First-principles data

The reaction Si-O + H2O → Si-OH + H-O of one molecule with one Si-O bond in vitreous CaMgSi$_{2}$O$_{6}$ (state: before adding the molecule, site: one bond picked for low E$_{TS}$, r = 1.7 Å, attacked Si coordination: 5 O, leaving O coordination: 2 Si at 126° to the bond) was studied in r²SCAN+rVV10 (remark: a learned potential made the glass), where its atoms-in-molecules (AIM) charge on the Si undergoing attack equals 3.25 e and its Bader charge on the leaving O atom equals -1.63 e.
Within rev-vdW-DF2//r²SCAN+rVV10, the reaction Mo(cht)(CO)3 → C10H7MoO3* + H* (by C-H scission; Mo(cht)(CO)3 = tricarbonyl(cycloheptatriene)molybdenum) on bare Cu(111) slab (simulation cell cross-section 0.88 nm²) (remark: r2SCAN+rVV10 missed its lab check on barriers; crowded by its periodic images) is found to have a ΔE$_{TS}$ (vs. separated reactants) of -0.06 eV.
Within optB88-vdW//rev-vdW-DF2, the surface reaction CH$_{3}$NH$_{2}$* → CH$_{3}$NH* + H* on the Ni-terminated δ-Ni$_{2}$Si(100) surface (axes b < a < c) (remark: not checked against measurements) is found to have a ΔE of reaction with adsorbates at infinite separation of 0.23 eV.
Within DFT-r2SCAN, wurtzite AlN co-doped with Be (12.5% of cation sites) and Ti (12.5% of cation sites) (zero pressure, one Al$_{36}$Be$_{6}$Ti$_{6}$N$_{48}$ SQS, single-domain state) (remark: not checked against measurements) is found to have a C$_{11}$ of 367 GPa, a C$_{12}$ of 141 GPa, a C$_{13}$ of 121 GPa, a C$_{33}$ of 288 GPa and a C$_{44}$ of 115 GPa.
a neutral As atom interacting with a neutral Kr atom in vacuum (most stable electronic state found within the spin-unrestricted approach) was studied in scalar-relativistic r²SCAN, where its ⟨S²⟩ value at R = 1.3 Å equals 0.76, its ⟨S²⟩ value at R = 1.4 Å equals 0.76, its ⟨S²⟩ value at R = 1.5 Å equals 0.76, its ⟨S²⟩ value at R = 1.6 Å equals 0.76, its ⟨S²⟩ value at R = 1.8 Å equals 0.76 and its ⟨S²⟩ value at R = 2 Å equals 0.76.
tetragonal (P42/nmc) ZrO$_{2}$:Cr with Cr at a cation-site fraction of 12.5% and compensating V_O at an O-site fraction of 3.12% (stress-free, Zr$_{28}$Cr$_{4}$O$_{62}$ SQS supercell, one configuration) was studied in DFT (LDA) (remark: not checked against measurements; the tetragonal cell is distorted, and is tetragonal only on average; the gap is narrow, which makes responses unsure), where its average high-frequency dielectric constant ε$_{∞}$ equals 5.92.
Within RPBE, Ta incorporated on the Mo sublattice in C11b moly disilicide (remark: not checked against measurements) is found to have a minimum principal component of the elastic dipole tensor (positive = expansive) of 2.8 eV, a middle principal value of the elastic dipole tensor P$_{ij}$ (positive = expands the crystal) of 2.8 eV and a P$_{1}$ (elastic dipole principal values ordered P$_{1}$ ≥ P$_{2}$ ≥ P$_{3}$, positive for dilatation of the crystal) of 7.0 eV.
RhCl(CO)2 + 1/3 Al(CH3)3 → Rh + 1/3 AlCl3 + 1/2 C2H6 + 2 CO (Rh solid, all other species in the gas phase) was studied in rev-vdW-DF2 (remark: this method missed its lab check, putting depositions too far uphill), where its E$_{elec}$(products) − E$_{elec}$(reactants) equals -0.85 eV, its reaction free energy ΔG(T = 200 °C, p$_{i}$ = 1 bar for each gas) equals -1.65 eV, its reaction free energy ΔG(T = 300 °C, p$_{i}$ = 1 bar for each gas) equals -1.80 eV and its reaction free energy ΔG(T = 400 °C, p$_{i}$ = 1 bar for each gas) equals -1.95 eV.
A Cl atom (in Cl3Hf; bonded to Hf, and to Hf of the surface; one of 2 alike) of the adsorbed product of the step HfCl4 → HfCl3* + Cl* on pristine ($\bar{1}$11) facet of m-HfO$_{2}$ (adsorbed at an areal density of 0.76/nm²) was studied in HSE06 ΔSCF on r²SCAN+rVV10 geometries (remark: its lab check passed, but had no case like this; the product may have lower forms), where its Cl 2p3/2 XPS peak position on a binding-energy scale zeroed at the adsorbate-free surface's vacuum level and calibrated with one measured line equals 203.98 eV.
Within HSE06 (partly with r²SCAN force constants) + T-matrix and Boltzmann transport, P incorporated on the Al sublattice in wurtzite aluminium nitride in P6$_{3}$mc (with 1 × 10²⁰ cm⁻³ of charge-neutral defects) (remark: the same calculation in r2SCAN missed its lab check) is found to have a mean phonon-defect scattering rate τ⁻¹ at 2 THz from the force-constant perturbation V$_{K}$ alone of 2.7 ns⁻¹, a mean phonon-defect scattering rate τ⁻¹ at 3 THz from the force-constant perturbation V$_{K}$ alone of 27 ns⁻¹, a mean phonon-defect scattering rate τ⁻¹ at 4 THz from the force-constant perturbation V$_{K}$ alone of 210 ns⁻¹, a mean phonon-defect scattering rate τ⁻¹ at 6 THz from the force-constant perturbation V$_{K}$ alone of 110 ns⁻¹, a mean phonon-defect scattering rate τ⁻¹ at 8 THz from the force-constant perturbation V$_{K}$ alone of 120 ns⁻¹ and a mean phonon-defect scattering rate τ⁻¹ at 12 THz from the force-constant perturbation V$_{K}$ alone of 120 ns⁻¹.
a Ga vacancy near the interface of Al2O3 on GaN(0001) (0.8 Å into the GaN from interface 1, the Ga face, (0001), of GaN against Al2O3, at a site bonded to 3 N + 1 O) was studied in DFT-r2SCAN (remark: one site in one model; the defect moves or rebonds away from this site; includes a wider rearrangement of the stack; not converged with the cell's size; a broken-symmetry spin state; the same calculation in HSE06 missed its lab check), where its effective correlation energy U_eff at charge state +1 equals -0.39 eV and its effective correlation energy U_eff at charge state 0 equals -0.50 eV.
Ge incorporated on the N sublattice in beta-trisilicon tetranitride (3-coordinate N site, mean N–Si bond length 1.73 Å, spin-only moments 1 μB (charge 0) and 0 μB (charge -1), charge -1 in a higher-lying local minimum) was studied in DFT-r2SCAN (remark: one charge is never the lowest (negative U); such values missed their lab check), where its relaxation energy in charge state 0, from the equilibrium geometry of charge state -1 equals 0.70 eV, its Huang–Rhys factor in charge state 0, starting from the geometry of charge state -1 equals 8.8, its 1D effective phonon energy ħΩ, charge 0, 0/-1 CCD equals 69 meV, its relaxation energy in charge state -1, from the equilibrium geometry of charge state 0 equals 0.71 eV, its Huang–Rhys factor in charge state -1, starting from the geometry of charge state 0 equals 8.7 and its 1D effective phonon energy ħΩ, charge -1, 0/-1 CCD equals 70 meV.
A Zn atom (bonded to 4 O; 2.84 Å from the defect) at an O vacancy (charge 0; the missing O was bonded to 1 In, 1 Ga and 2 Zn; nearest metals In at 1.7 Å, Ga at 1.7 Å, Zn at 2.4 Å, Zn at 2.8 Å and In at 3.6 Å) in amorphous-phase InGaZnO$_{4}$ was studied in LAK on r²SCAN geometries (remark: such values missed their lab check; a learned potential made the glass), where its electric quadrupole interaction constant C_Q(⁶⁷Zn) equals 27.6 MHz.
Within ωB97M-V/SMD//B3LYP-D4, HF$_{2}$⁻-induced Si–C bond scission in Si(CH$_{3}$)$_{2}$(OH)–CH$_{3}$ (low-k OSG cluster model) in aqueous solution (with 3 extra water molecules treated explicitly, 1 mol L⁻¹ etchant, direct pathway involving no adduct) (remark: this method missed its lab check) is found to have an E$_{elec}$(RC) rel. to isolated reactants of -33.9 kJ mol⁻¹, an electronic energy of the transition state relative to the separated reactants (Si-F forms, Si-C breaks and H transfer) of 106.3 kJ/mol and an electronic energy ΔE of the product complex referenced to the free reactants of -139.0 kJ mol⁻¹.
Ru(C$_{2}$H$_{7}$O$_{7}$P$_{2}$)(H$_{2}$O)$_{5}$²⁺ (aq) (octahedral, doublet, ligand bound by 1 phosphoryl O, protonated at alcohol O and phosphoryl O ×3; ligand, in any protonation state: 1-hydroxyethane-1,1-diphosphonate) was studied in ωB97M-V/SMD//B3LYP-D4 with no outer waters, where its Wiberg bond order from Ru to the ligand's phosphoryl O equals 0.49, its lowest Ru–O(H2O) WBI equals 0.34 and its maximum Ru–OH₂ Wiberg bond index equals 0.42.
H* on Ru(0001) with 3.9 pre-adsorbed CN* per nm² (cell cross-section 1.02 nm^2) was studied in optB88-vdW//rev-vdW-DF2 (remark: the same calculation in rev-vdW-DF2 missed its lab check on clean surfaces), where its E$_{form}$ (ref. H$_{2}$(g)) equals -0.42 eV and its ΔE$_{ads}$ relative to the clean surface (positive = weaker adsorption) equals 0.14 eV.